DFT results

| crystal | space group | case | functional | remark | result | measured |
|---|---|---|---|---|---|---|
| Nb₂CO (11-20) | P-6m2 | 7.5 Å thick film | PBE | - | mean distance to the nearest neighbour 2.164 Å; distance between the film's outermost nuclei 5.780 Å; shortest distance between two atoms 2.053 Å | - |
| Mo₂N (10-11) | R-3m | 7.4 Å thick film | WC | - | work function 3.72 eV | Mo2N (phase not stated): work function 5.33 eV |
| NbScC₂ (11-20) | R-3m | 7.9 Å thick film | PBEsol | - | mean distance to the nearest neighbour 2.155 Å; distance between the film's outermost nuclei 6.316 Å; shortest distance between two atoms 2.054 Å | - |
| Si₃GeSn₂ | Imm2 | - | PBE | - | volume 25.8 Å³/atom | - |
| Ga2AlAs3 | P3m1 | (11-20) surface, 6.1 Å film | PBE+D4 | - | electron affinity 4.64 eV | - |
| SiGe₃ (11-20) | R3m | 4.0 Å film with H-terminated surfaces | PET-MAD-S 1.6 (machine-learned potential) | - | surface energy relative to the bulk and H2 molecules 0.368 J/m² | - |
| Ag10SbPS8 | Cm | - | PBEsol | - | energy of mixing from Ag5SbS4 and Ag5PS4 in the Cmc21 structure 2.729 meV/atom | - |
| Ga₅InTe₆ | Cm | nanosheet, 1-layer slab | r²SCAN+D4 | doubtful: it includes the strain energy of another functional's geometry | formation energy -0.36 eV/atom | - |